Computed values

Formula & System & Functional & Remark & Result \\
\hline
a-In–Ga–Zn–O with cation ratio In:Ga:Zn = 1:3:2 & Ga atom (bonded to 4 O; 3.87 Å from the defect) at interstitial H (charge +1; as a hydroxyl; nearest metals Zn at 2.3 Å, Ga at 2.3 Å, Zn at 2.8 Å, Ga at 2.9 Å and Ga at 3.0 Å) & HSE06 on r²SCAN geometries & such values missed their lab check; a learned potential made the glass; includes a lasting rearrangement of the glass & quadrupole coupling C_Q of ⁷¹Ga -19.5 MHz \\
amorphous In-Ga mixed oxide with a molar In-to-Ga ratio of 1:2 & Ga atom (bonded to 5 O; to 4 O without the defect; 2.54 Å from the defect) at interstitial H (charge +1; as a hydroxyl; nearest metals Ga at 2.2 Å, Ga at 2.4 Å, Ga at 2.5 Å, In at 2.9 Å and Ga at 3.3 Å) & LAK on r²SCAN geometries & such values missed their lab check; a learned potential made the glass & quadrupole coupling C_Q of ⁷¹Ga -15.5 MHz \\
amorphous Ga-Zn mixed oxide with a molar Ga-to-Zn ratio of 2:1 & Ga atom (bonded to 4 O at 1.84 to 1.86 Å) (the higher in coupling of 2 such), no defects, quench #3 & r2SCAN meta-GGA & such values missed their lab check; a learned potential made the glass & quadrupole coupling C_Q of ⁷¹Ga 8.0 MHz; field-gradient asymmetry η 0.70 \\
amorphous In-Ga-Zn oxide (In:Ga:Zn = 1:4:1) & Ga atom (bonded to 4 O at 1.80 to 1.87 Å), defect-free, quenched sample 7 & r2SCAN meta-GGA & such values missed their lab check; a learned potential made the glass & quadrupole coupling C_Q of ⁷¹Ga -18.2 MHz; field-gradient asymmetry η 0.27 \\
amorphous In-Ga-Zn oxide (In:Ga:Zn = 1:3:6) & Ga atom (bonded to 4 O; 3.92 Å from the defect) at interstitial H (charge +1; as a hydroxyl; nearest metals Zn at 2.3 Å, Zn at 2.4 Å, Zn at 2.5 Å, Zn at 2.6 Å and In at 2.8 Å) & r2SCAN meta-GGA & such values missed their lab check; a learned potential made the glass; includes a lasting rearrangement of the glass; the sign means little, as η is near 1 & quadrupole coupling C_Q of ⁷¹Ga 14.9 MHz; field-gradient asymmetry η 0.97 \\
amorphous Ga2O3 & Ga atom (bonded to 6 O at 1.93 to 2.08 Å), defect-free, quenched sample 8 & r2SCAN meta-GGA & such values missed their lab check; a learned potential made the glass & quadrupole coupling C_Q of ⁷¹Ga -7.7 MHz; field-gradient asymmetry η 0.87 \\
amorphous In-Ga-Zn oxide (In:Ga:Zn = 1:2:1) & Ga atom (bonded to 4 O; 3.07 Å from the defect) at an O vacancy holding one H (charge -1; as H on metal; the missing O was bonded to 1 In, 1 Ga and 1 Zn; nearest metals In at 1.6 Å, Zn at 1.9 Å, Ga at 2.1 Å, Ga at 3.1 Å and Ga at 3.3 Å) & LAK on r²SCAN geometries & such values missed their lab check; a learned potential made the glass; it may ionize in a larger cell; metals trap two of the electrons, and in HSE06 such forms are almost never as stable as charge +1; includes a lasting rearrangement of the glass; the sign means little, as η is near 1 & quadrupole coupling C_Q of ⁷¹Ga -19.9 MHz \\
amorphous Ga-Zn mixed oxide with a molar Ga-to-Zn ratio of 5:1 & Ga atom (with a share of the trapped electrons; neighbours O at 1.89, 1.93 and 2.00 Å; nearest metal Zn at 2.45 Å; 3.59 Å from the defect) at interstitial H (charge -1; as a hydroxyl; nearest metals Ga at 2.3 Å, Ga at 2.6 Å, Ga at 2.7 Å, Zn at 3.0 Å and Ga at 3.2 Å) & r2SCAN meta-GGA & such values missed their lab check; a learned potential made the glass; metals trap two of the electrons; includes a lasting rearrangement of the glass; the sign means little, as η is near 1 & quadrupole coupling C_Q of ⁷¹Ga 28.0 MHz; field-gradient asymmetry η 0.95 \\
amorphous In-Ga-Zn oxide (In:Ga:Zn = 2:3:1) & Ga atom (bonded to 4 O; 3.50 Å from the defect) at an O vacancy holding two H (charge +2; as one H on metal and a hydroxyl; the missing O was bonded to 1 In and 2 Ga; nearest metals Ga at 1.9 Å, In at 2.1 Å, Ga at 2.5 Å, In at 3.1 Å and Ga at 3.5 Å) & HSE06 on r²SCAN geometries & such values missed their lab check; a learned potential made the glass & quadrupole coupling C_Q of ⁷¹Ga -18.4 MHz \\
a-InGaZnO4 (cooling rate 3 K/ps) & Ga atom (bonded to 4 O; 3.35 Å from the defect) at an O vacancy with one H 2.1 Å away (charge -1; as H on metal; the missing O was bonded to 2 In, 1 Ga and 1 Zn; the metals nearest to the vacant site are In at 1.3 Å, In at 2.1 Å, Ga at 2.3 Å, Zn at 2.7 Å and Ga at 3.4 Å) & LAK on r²SCAN geometries & such values missed their lab check; a learned potential made the glass; metals trap two of the electrons, and in HSE06 such forms are almost never as stable as charge +1 & quadrupole coupling C_Q of ⁷¹Ga -21.0 MHz \\
amorphous In-Ga mixed oxide with a molar In-to-Ga ratio of 2:1 & Ga atom (bonded to 5 O at 1.88 to 2.02 Å), no defects, quench #6 & r2SCAN meta-GGA & such values missed their lab check; a learned potential made the glass & quadrupole coupling C_Q of ⁷¹Ga 8.4 MHz; field-gradient asymmetry η 0.72 \\
amorphous In-Ga oxide (In:Ga = 1:5) & Ga atom (bonded to 4 O at 1.82 to 1.87 Å) (the higher in coupling of 2 such), defect-free, quenched sample 3 & r2SCAN meta-GGA & such values missed their lab check; a learned potential made the glass & quadrupole coupling C_Q of ⁷¹Ga 12.4 MHz; field-gradient asymmetry η 0.68 \\
amorphous Ga-Zn mixed oxide with a molar Ga-to-Zn ratio of 1:1 & Ga atom (bonded to 4 O; 3.06 Å from the defect) at interstitial H (charge -1; as H on metal; nearest metals Zn at 1.7 Å, Zn at 1.8 Å, Ga at 3.0 Å, Ga at 3.1 Å and Ga at 3.1 Å) & HSE06 on r²SCAN geometries & such values missed their lab check; a learned potential made the glass; usually not the lowest form at this charge & quadrupole coupling C_Q of ⁷¹Ga -17.9 MHz \\
a-In–Ga–Zn–O with cation ratio In:Ga:Zn = 2:1:3 & Ga atom (bonded to 5 O at 1.89 to 2.03 Å), no defects, quench #4 & r2SCAN meta-GGA & such values missed their lab check; a learned potential made the glass & quadrupole coupling C_Q of ⁷¹Ga 21.4 MHz; field-gradient asymmetry η 0.84 \\
amorphous Ga-Zn oxide (Ga:Zn = 1:2) & Ga atom (bonded to 4 O; 3.57 Å from the defect) at an O vacancy with one H 4.0 Å away (charge -1; as H on metal; the missing O was bonded to 1 Ga and 2 Zn; the metals nearest to the vacant site are Zn at 1.4 Å, Zn at 1.7 Å, Ga at 2.1 Å, Ga at 3.1 Å and Zn at 3.2 Å) & r2SCAN meta-GGA & such values missed their lab check; a learned potential made the glass; metals trap two of the electrons, and in HSE06 such forms are almost never as stable as charge +1 & quadrupole coupling C_Q of ⁷¹Ga 10.7 MHz; field-gradient asymmetry η 0.78 \\
amorphous In-Ga-Zn oxide (In:Ga:Zn = 3:2:1) & Ga atom (bonded to 5 O at 1.82 to 2.07 Å), defect-free, quenched sample 8 & HSE06 on r²SCAN geometries & such values missed their lab check; a learned potential made the glass & quadrupole coupling C_Q of ⁷¹Ga -18.0 MHz \\
amorphous In-Ga mixed oxide with a molar In-to-Ga ratio of 1:1 & Ga atom (bonded to 4 O; 3.61 Å from the defect) at an O vacancy with one H 3.4 Å away (charge -1; as H on metal; the missing O was bonded to 3 In and 1 Ga; the metals nearest to the vacant site are In at 1.5 Å, In at 2.0 Å, Ga at 2.2 Å, In at 3.3 Å and Ga at 3.6 Å) & HSE06 on r²SCAN geometries & such values missed their lab check; a learned potential made the glass; metals trap two of the electrons, and in HSE06 such forms are almost never as stable as charge +1; the sign means little, as η is near 1 & quadrupole coupling C_Q of ⁷¹Ga 14.4 MHz \\